PBE predicts that Rb3CrBr6 (No. 139) has a largest local spin magnetic moment μ_spin of 2.731 μ_B.
PBE gives a sheet of GaN a calculated lowest direct band-gap energy E_dir of 2.473 eV.
PBE+D3(BJ) gives 1T-VS2 (on the lattice of VSe2) (remark: doubtful) a net magnetization of 0.2 Bohr magnetons per atom.
LDA gives Na2Bi2Te3Se (No. 44) a calculated lowest direct band-gap energy E_dir of 0.391 eV.
MS2 predicts that CdIn2GeO6 (No. 146) (remark: doubtful: it includes the strain energy of another functional's geometry) has an E_f of -1.6 eV/atom.
PBEsol predicts that RuNi (P4/mmm) has a unit-cell parameter a of 2.564 Å, a c-axis length of 3.625 Å, a volumetric mass density of 11.13 g/cm³ and a mean NN distance of 2.564 Å.
PBEsol predicts that Fe2Co3Ni3 (No. 99) has an E_f of 0.0 eV/atom.
PBEsol gives InAlP2 (No. 115) (+1% uniaxial strain along [001]) a static relative permittivity of 12.
PET-OMAD-S (machine-learned potential) predicts that V5CN4 (No. 166) (-1% biaxial strain in the (11-20) plane) has an E_strain of 2.825 meV/atom and a mean biaxial stress (tension positive) of -5.368 GPa.
PBE+D4 gives rock-salt RbF (Fm-3m) (-3% biaxial strain in the (110) plane, other dimensions held) a me* of 0.47 m₀.
MACE-MPA-0 (machine-learned potential) gives Hf2NbTi2C5 (No. 160) (+0.75% biaxial strain in the (0001) plane) a volume per atom of 12 Å^3/atom.
PBE predicts that In2CS (No. 166) (remark: doubtful: it includes the strain energy of another functional's geometry) has an E_f of 0.4 eV/atom.